Calculated properties

| compound | symmetry | case | theory | peak relaxation-time-normalized power factor at 300 K [×10¹⁰ W/(m K² s)] | peak relaxation-time-normalized power factor at 600 K [×10¹⁰ W/(m K² s)] | peak relaxation-time-normalized power factor at 900 K [×10¹⁰ W/(m K² s)] |
|---|---|---|---|---|---|---|
| Aurivillius-phase BaBi2Ta2O9 | I4/mmm, no. 139 | holes | r²SCAN+SOC | 8.1 | 17 | 26 |